Calculated properties

crystal & symmetry & functional & result \\
\hline
Sc2Y2AlN5 & R3m & DFT (PBEsol) & E_f -1.74 eV atom⁻¹ \\
B2 RuZr & Pm-3m & DFT (PBE) & DOS near EF (about ±0.2 eV) 0.304 states/eV per atom; average Fermi velocity 5.992 10⁵ m/s \\